Simulation summary

Cd2 Fe1 Ni1 Zn4 (P4/mmm, No. 123)
functional: PBEsol+DMFT
largest lasting moment of a d shell in the paramagnet: 1.759 μB
largest instantaneous moment of a d shell: 2.158 μB
mass enhancement of the quasiparticles: 4.342

AlGaTe2 (P4/nmm), 4 + 4 superlattice
functional: r2SCAN
energy of formation: -0.2 eV per atom